DFT results

t-ZrO2:Ba (P42/nmc) with 6.25% Ba on the cation sublattice and 3.12% charge-compensating V_O on the O sublattice (epitaxial constraint: polar phase (001), biaxial strain -2%, orientation of lowest energy for this phase, 1 SQS, Zr30Ba2O62) was studied in r²SCAN+rVV10 (remark: the tetragonal cell is distorted, and is tetragonal only on average), where its mean BEC of Ba equals 2.79 e, its mean BEC of Zr equals 5.40 e and its mean BEC of O equals -2.70 e.

barium-doped HfO2 in the polar Pca2_1 phase, Ba on 3.12% of cation sites with compensating V_O on 1.56% of O sites ((111) film, -2% biaxial strain, one Hf31BaO63 SQS) was studied in r²SCAN+rVV10, where its mean BEC of Ba equals 2.88 e, its mean BEC of Hf equals 5.19 e and its mean BEC of O equals -2.60 e.